Simulation summary

Within r2SCAN, Be1 Cs1 P1 (#12) is found to have a magnetic moment per atom of 0.00 μB per atom.